First-principles data

Ni_{i} in rutile tin(IV) oxide (P42/mnm) (1 × 10^20 defects per cm^3, each with charge +2 and 2 unpaired electrons, no scattering by free carriers, mean over crystal directions) was studied in r2SCAN + T-matrix and Boltzmann transport (remark: this method missed its lab check on dopants that give free carriers; the defect's scattering is probably a little low; leaves out scattering by the defect's spin or reorientation), where its drop in κ_lat at room temperature equals 30 % and its Δ(1/κ) at room temperature equals 9.2 m K/kW.
Au_{Hf} in hafnium zirconate (HfZrO4) (Pc) (M_tot = 0 μ_B at q = -1, M_tot = 1 μ_B at q = -2) was studied in DD-r2SCAN, where its (−1/−2) CTL above the VBM equals 3.24 eV and its (−1/−2) CTL below the CBM equals 3.09 eV.
Within rev-vdW-DF2, the reaction Ti(N(CH3)2)2Cl2* → Ti(N(CH3)2)Cl2* + N(CH3)2* on Al-terminated Al3Ti(110) precovered with 2.9 CH3CH(CH2)CH3 per nm² (surface cell area 1.4 nm²) (remark: this method missed its lab check on clean surfaces' barriers; the layer rearranges into a higher form than its reference, and a lower one may exist; the search may have missed a lower arrangement of the layer) is found to have an ETS − EIS, with the adsorbed reactant as initial state of 0.74 eV, an apparent activation energy relative to the gas-phase reactant of -0.35 eV and a difference in gas-referenced transition-state energy between the covered and clean surfaces (covered − clean) of 1.17 eV.
Ge on Si's site next to Se on Si's site in diamond cubic Si (Fd-3m) (charge +1, spin 1/2, about C3v symmetry, nucleus: Se with 3 Si at 2.49 to 2.51 Å and 1 Ge at 2.66 Å, part of the defect, 2.66 Å from the atom with the most spin) was studied in DFT-HSE06 (remark: probably depends on the cell's size), where its ∫(ρ↑ − ρ↓) dV over the atom's Voronoi cell equals 0.026 electrons, its integrated s spin density inside the atomic PAW sphere equals 0.050 electrons, its net p-electron spin within the atom's projector augmented-wave sphere equals -0.027 electrons and its d-projected spin magnetization within the atom's PAW sphere equals 0.001 electrons.
Within r2SCAN+rVV10, the etch step (*O)SiF3 + HCl(g) → *OH + SiClF3(g) (HCl breaking the last Si-O back bond; once the site has reacted with 2 HF) on α-cristobalite SiO2(101) with 4.9 NH2 per nm² (1.63 nm² cell) (remark: the surface is metastable, as it has a lower form) is found to have a highest occupied level of the slab relative to the vacuum level before reaction of -6.18 eV, a lowest unoccupied level of the slab relative to the vacuum level before reaction of -0.70 eV and a change in outward dipole moment per cell from the initial surface to the transition state of -0.37 e Å.
Within DFT-r2SCAN, silver at the coincidence-lattice interface of molybdenum (110) with the (0001) face of β-phase Si3N4 (area per solute 1.05 nm², supercell with 15:2 surface cells, rotation angle 19.5°, in-plane strains in Si3N4 of 3.6% and 1.5%) (remark: not checked against measurements; an idealized interface, with no sites tried inside the Si3N4) is found to have a min E_seg vs. substitutional solute in bulk Mo (E_seg < 0: segregation favored) of -1.33 eV.
The O atom (of those within 4 Å) whose 1s level changes most at an O vacancy (charge +2) in amorphous Ga-Zn-O with Ga:Zn = 5:1 was studied in LAK with a full core hole on r2SCAN geometries (remark: such values missed their lab check; a learned potential made the glass; some sites include a lasting rearrangement of the glass), where its spread (1 s.d.) of the shift in the centre of gravity of the O K-edge absorption among 35 sites equals 0.32 eV, its shift in the centre of gravity of the O K-edge absorption with respect to the same atom in the absence of the defect, mean across the 6 sites with 2 Ga and 1 Zn bonded neighbours equals -0.02 eV, its per-atom defect-induced shift of the O K-edge centroid, averaged over the 20 O sites coordinated by 3 Ga equals -0.18 eV and its shift in the centre of gravity of the O K-edge absorption with respect to the same atom in the absence of the defect, mean across the 5 sites with 3 Ga and 1 Zn bonded neighbours equals -0.07 eV.
the reactant complex of the gas-phase oxidative addition Ir(hfac)(CO) + CH3OH → IrH(CH3O)(hfac)(CO) (singlet; hfac: hexafluoroacetylacetonate) was studied in PW6B95-D3(BJ)//ωB97X-D3(BJ) (remark: not checked against measurements), where its relative enthalpy ΔH at 298 K (isolated reactants taken as zero) equals -148.2 kJ mol⁻¹.
the gas-phase dissociative electron attachment e⁻ + Zr(OMe)3(OSiMe3) → Zr(OMe)3⁻ + OSiMe3 was studied in ωB97M-V//ωB97X-D3(BJ) (remark: not checked against measurements), where its 0 K thermochemical threshold energy equals 5.43 eV.
Within harmonic transition-state theory on r2SCAN+rVV10//rev-vdW-DF2, the reaction SiHCH2CHCH2* → CH2CHCH2* + SiH* on Ni/Si-terminated NiSi(010) (axes b < a < c) (remark: the same calculation in rev-vdW-DF2 missed its lab check on barriers) is found to have a lg(k_fwd/s⁻¹) at 200 °C of 2.7, a lg(k_fwd/s⁻¹) at 300 °C of 4.5, a lg(k_fwd/s⁻¹) at 400 °C of 5.8 and a log10 of the backward rate constant in site⁻¹ s⁻¹ at 300 °C and unit coverages of 3.7.
the aqueous cleavage of the Ti-O bond of Ti(OH)3-OTi(OH)3 (a cluster model of TiO2) by HF2⁻ (3 further explicit waters, etchant at 1 mol/L, a path on which the metal first binds the new group) was studied in PBE0-D3(BJ)/SMD//B3LYP-D4 (remark: this method missed its lab check; the change with temperature is unreliable; the metal has fewer neighbors than in many solids, so may react far more easily than its film; the metal may hold too few waters; ωB97M-V's barriers on metals are below measured ones; forms with a further bridge, which can be much lower, were left out), where its log10 of the pseudo-first-order Eyring rate constant per bond in s⁻¹ at 80 °C and 1 mol/L etchant equals 5.6.
the reaction O2* → 2 O* on Ir(111) precovered with 3.1 acac per nm² (1.61 nm² cell, acac: acetylacetonate) was studied in harmonic transition-state theory on RPBE//rev-vdW-DF2 (remark: the layer rearranges into a lower form than its reference; an adsorbed state may be short-lived; the layer has a lower arrangement that the search missed; counts from the reactant's rearranged layer; the search may have missed a lower arrangement of the layer), where its lg(k_fwd/s⁻¹) at 200 °C equals 12.2, its lg(k_fwd/s⁻¹) at 300 °C equals 12.4 and its lg(k_fwd/s⁻¹) at 400 °C equals 12.5.
The ligand transfer F* + TiCl4 → Cl* + TiFCl3, which hands Cl to a top Sc atom (originally bonded to 5 F; already with 2 Cl in place of as many F) on five-coordinate site of ScF3(100) (1.62 nm² surface cell) was studied in rev-vdW-DF2//r2SCAN+rVV10 (remark: r2SCAN+rVV10 missed its lab check on barriers; a higher saddle may lie on the way; a lower path may exist; other bonds change too; the saddle covers only part of the step), where its intrinsic activation energy (relative to the adsorbed reactant) equals 0.34 eV, its ETS − E_separated reactants equals -0.59 eV, its reverse barrier from the adsorbed products equals 0.01 eV and its overall energy barrier, desorption included (largest energy rise from any state to any later state) equals 0.72 eV.
a single adatom of Cu on Ta(110) with one quarter of its top-layer sites taken by Cr was studied in DFT-PBEsol (remark: the added element's arrangement is assumed), where its shortest distance to an Ta atom at the transition state of the lowest-barrier hop equals 2.49 Å, its vertical distance above the clean surface's outermost atom at the saddle of the minimum-barrier hop equals 2.01 Å, its net Bader charge at the saddle point of the lowest-energy hopping path equals -0.36 e and its abs(μ_spin) on the adatom (Hirshfeld, easiest-hop saddle) equals 0.00 μB.
Within PBE0-D3(BJ) on r2SCAN+rVV10 geometries, the reaction Si-C + CH3OH → Si-OCH3 + H-C of one molecule with one Si-C bond in amorphous silicon oxycarbide with 9% C and no H (modelled as Si42C10O64) (at one 1.93 Å bond picked as typical, with the attacked Si bonded to 2 O and 2 C, and the leaving C to 4 Si at angles of 109°, 113° and 117° to the bond) (remark: not checked against measurements; the glass is a bond-switching model; other bonds change too) is found to have a pre-reactive complex energy relative to the separated reactants (free molecule and empty glass) of -0.80 eV.
An O atom (bonded to 3 Ga at 1.96 to 2.03 Å; 0.1 Å from the defect's centre; 1.3 Å into the GaN from the interface at the Ga face (0001) of GaN) at an N vacancy (charge +1; 1.3 Å into the GaN from the interface at the Ga face (0001) of GaN) in a stack of SiO2 on the polar faces of GaN was studied in PBEsol ΔSCF on HSE06 geometries (remark: atoms' shifts narrowly missed their lab check; one small model of the interface; atoms move off their sites; includes this model's interface dipole), where its O 1s chemical shift from the average binding energy in the bulk-like region of the amorphous SiO2 in the absence of the defect equals 0.21 eV, its initial-state part of ΔEB(O 1s) w.r.t. the mean EB of interior sites in amorphous SiO2 with the defect absent equals 2.31 eV and its final-state contribution to the O 1s core-level shift relative to the mean line inside defect-free amorphous SiO2 equals -2.10 eV.
Interstitial H (charge +1; 2.0 Å into the amorphous SiO2 from the interface; nearest its centre are H at 0.0 Å, O at 1.0 Å and Si at 2.3 Å) in a stack of amorphous ZrO2 on amorphous SiO2 was studied in PBEsol on HSE06 geometries (remark: atoms' shifts narrowly missed their lab check; one small model of the interface), where its initial-state shift in the 1s binding energy of one oxygen atom caused by the defect centered 3.5 Å away equals 0.22 eV, its initial-state shift in the 2p binding energy of one silicon atom caused by the defect centered 3.5 Å away equals 0.12 eV and its initial-state shift in the 1s binding energy of one oxygen atom caused by the defect centered 3.6 Å away equals 0.24 eV.
Within DFT-r2SCAN, an In atom (bonded to 6 O; 3.69 Å from the defect) at interstitial H (charge -1; as H on metal; nearest metals Ga at 1.6 Å, Zn at 2.2 Å, Zn at 2.6 Å, Ga at 3.1 Å and Ga at 3.2 Å) in In-Ga-Zn oxide (amorphous, 1:2:1 metal atomic ratio) (remark: not checked against measurements; a learned potential made the glass; usually not the lowest form at this charge; includes a lasting rearrangement of the glass; without the cell's charged background, about 0.2 eV higher per unit of positive charge; with the core hole its sign may differ) is found to have an initial-state ΔBE(In 1s) vs. the In mean in the defect-free film of 0.43 eV and an initial-state In 1s core-level binding energy shift relative to the same atom in the defect-free structure of 0.58 eV.
the reaction Co(Me-amd)* → Co* + Me-amd* on Co(0001) (Me-amd: N,N'-dimethylacetamidinate) was studied in optB88-vdW//rev-vdW-DF2 (remark: the same calculation in rev-vdW-DF2 missed its lab check; the saddle has no imaginary mode on a rigid slab), where its ETS − EIS, with the adsorbed reactant as initial state equals 0.20 eV.
Si on Hf's site near the interface of HfO2 on Si(001) (within the amorphous HfO2 layer, 3.6 Å from its boundary with the upper (001) face of Si (interface 1), bonded neighbors of the site: 8 O) was studied in DFT-HSE06 (remark: one site in one model), where its total spin moment in charge state 0 equals 0.00 μB, its distance from the Si atom to its nearest bonded neighbor, O, in the 0 charge state equals 1.582 Å and its intrinsic atomic orbital charge, Si atom, q = 0 equals 1.69 e.
Within rev-vdW-DF2, an adlayer of atomic N on Rh(100) (1.16 nm² cell) (remark: the surface itself rearranges) is found to have a mean formation energy per adsorbate at 8.6 per nm², against N2(g) of -0.25 eV, a mean formation energy per adsorbate at 10.3 per nm², against N2(g) of -0.01 eV, a mean formation energy per adsorbate at 12.0 per nm², against N2(g) of 0.18 eV and a mean formation energy per adsorbate at 13.8 per nm², against N2(g) of 0.30 eV.
Within rev-vdW-DF2, dissociation of adsorbed Ta(CH2) into adsorbed Ta and adsorbed CH2 on N-terminated ε-TaN(10-11) (remark: this method missed its lab check) is found to have an ETS − EIS, with the adsorbed reactant as initial state of 0.78 eV.
CH3NC(CH3)NCH2 adsorbed on Al-terminated Ni2Al3(10-11) was studied in detailed balance with unit sticking on rev-vdW-DF2 (remark: this method missed its lab check on binding energies), where its log10(k_des/s⁻¹) at 200 °C equals -23.0, its log10(k_des/s⁻¹) at 300 °C equals -15.6 and its log10(k_des/s⁻¹) at 400 °C equals -10.4.
An O atom (of a hydroxyl; neighbours Zn at 2.04 Å (which has 5 O), In at 2.22 Å (6 O); H at 0.972 Å; 0.97 Å from the defect) at interstitial H (charge +1; as a hydroxyl; nearest metals Zn at 2.5 Å, Ga at 2.6 Å, In at 2.6 Å, Zn at 2.9 Å and In at 3.1 Å) in amorphous InGaZnO4 (cooled at 270 K/ps) (1 eV broadening, energy scale calibrated to ZnO's measured peak) was studied in r2SCAN with half a core hole (remark: not checked against measurements; a learned potential made the glass), where its O K-edge σ_abs at peak 1 of 3 equals 1.09 Mb, its peak absorption cross section at the oxygen K edge (2nd peak out of 3) equals 1.10 Mb and its σ_abs at the 3rd of 3 O K-edge peaks equals 0.47 Mb.